formula	symmetry	system	method	remark	result
NbTe4 (niobium tetratelluride)	P4/mcc, #124	(100) surface plane, 6.5 Å film	BEEF-vdW	-	electron work function 4.75 eV
Ag3Cu3Sn2	P4mm, #99	Cd replacing Sn (next to 4 Ag and 8 Cu), 1 in 8	DFT-LDA	-	N(E) within ~0.4 eV of EF 0.267 states/eV per atom
AgCu4NiPt2	Pmm2, #25	-	EAM (force field)	-	cell volume per atom 12.7 A^3/atom
ordered Ta0.75Nb0.25NO	C2, #5	-	OFR2	-	cell volume per atom 13.1 A^3/atom
Se2Ta2Te4W	P3m1, #156	neutral Ta-on-Te antisite (site 3 of 4), 36-atom cell, from the pure elements	r2SCAN meta-GGA	doubtful: it includes the strain energy of another functional's geometry	E_f 2.52 eV
AlO6Sr2Zr	Fm-3m, #225	neutral Zr-on-Sr antisite, 30-atom cell	HSE06 hybrid DFT	-	N(E) within ~0.4 eV of EF 0.273 states/eV per atom
ordered In0.25Ga0.5Al0.25P	I-4, #82	-	r2SCAN meta-GGA	-	calculated width of the largest electronic gap close to EF 1.952 eV; calculated energy gap between occupied and unoccupied states 1.952 eV
ordered LaGa0.8Al0.2	P4/mmm, #123	(101) surface plane, 14.6 Å film	HSE06 hybrid DFT	-	calculated Eg 0.00 eV
FeNb2	I4/mcm, #140	-	r2SCAN meta-GGA	-	cell volume per atom 15.5 A^3/atom
SrHfO3 (strontium hafnate)	R-3c, #167	vanadium replacing Hf, 1 in 6	DFT (PBEsol)	-	substitution energy E_sub 3.50 eV
Ca2InIr2	P4/mbm, #127	-	r2SCAN meta-GGA	-	cell volume per atom 21.8 A^3/atom
La2MgN2	I4/mmm, #139	(110) surface plane, 10.6 Å film	r2SCAN+SOC	-	electron work function 2.27 eV
ZnGa2S4	P-42m	-	HSE06 hybrid DFT	-	calculated width of the largest electronic gap close to EF 3.139 eV; calculated energy gap between occupied and unoccupied states 3.139 eV
Ag3Au	C2/m, #12	-	r2SCAN+SOC	-	N(E) within ~0.4 eV of EF 0.259 states/eV per atom
InK3P2	Ibam, #72	Ga replacing In, 25% Ga	r2SCAN+D3(BJ)-ATM	-	calculated width of the largest electronic gap close to EF 1.285 eV; calculated energy gap between occupied and unoccupied states 1.285 eV
Ca2O3Sc	Immm, #71	(001) surface plane, 19.7 Å film	HSE06 hybrid DFT	doubtful: it includes the strain energy of another functional's geometry	E_surf 0.51 J/m^2
N5Nb2Ti2Zr	I4mm, #107	C replacing N (next to 5 Ti and 1 Zr), 1 in 25	DFT (PBEsol)	-	substitution energy E_sub 1.60 eV
Rh3Cu4	I4/mmm	-	rev-vdW-DF2	-	N(E) within ~0.4 eV of EF 0.990 states/eV per atom
F5Rb2Ti	Immm, #71	(010) surface plane, 12.6 Å film	DFT (PBEsol)	-	net magnetization 0.12 μB/atom
BaBi2Mg	P4/nmm, #129	(100) surface plane, 7.0 Å film	DFT (PBEsol)	-	E_surf 0.70 J/m^2
Sn3GeO8	C222	-	HSE06 hybrid DFT	-	calculated width of the largest electronic gap close to EF 3.260 eV; calculated energy gap between occupied and unoccupied states 3.260 eV
Ba2LaO6Ta	R-3, #148	Cs replacing Ba, 25% Cs	N12	-	total magnetic moment per cell 0.998 μ_B; largest atomic spin magnetic moment 0.126 μ_B
TaNbN2	P321	neutral Ta-on-Nb antisite (6-fold site), 36-atom cell	HISS	-	N(E) within ~0.4 eV of EF 0.074 states/eV per atom
B2Ga2InP5	R3m, #160	(11-20) surface plane, 3.6 Å film	HSE06 hybrid DFT	-	ionization potential (IP) 6.02 eV